Calculated properties

Mg3 Sr1 Zn3 (space group P6<sub>3</sub>/m, no. 176)
functional: r2SCAN
modulus of rigidity (G): 12.2 GPa
E-modulus: 33.0 GPa
negative ratio of transverse to axial strain: 0.35
volumetric mass density: 3.83 g/cm³
hydrostatic bulk modulus: 34.5 GPa
universal elastic anisotropy index: 1.7

Pt1 Se7 Ta2 (space group C2/m, no. 12)
functional: r2SCAN+rVV10
modulus of rigidity (G): 23.6 GPa
E-modulus: 59.1 GPa
negative ratio of transverse to axial strain: 0.25
volumetric mass density: 8.23 g/cm³
hydrostatic bulk modulus: 31.6 GPa
universal elastic anisotropy index: 4.3

palladium diantimonide (PdSb<sub>2</sub>) (space group Pnnm, no. 58)
functional: r2SCAN
modulus of rigidity (G): 34.8 GPa
E-modulus: 92.8 GPa
negative ratio of transverse to axial strain: 0.33
volumetric mass density: 8.10 g/cm³
hydrostatic bulk modulus: 93.0 GPa
universal elastic anisotropy index: 1.4
expt.: PdSb2 (pyrite, Pa-3): density 8.625 g/cm³ (298 K)

Fe3Al2Ge3 (space group P-1)
functional: r2SCAN
modulus of rigidity (G): 86.3 GPa
E-modulus: 203 GPa
negative ratio of transverse to axial strain: 0.18
volumetric mass density: 6.78 g/cm³
hydrostatic bulk modulus: 105 GPa
universal elastic anisotropy index: 0.26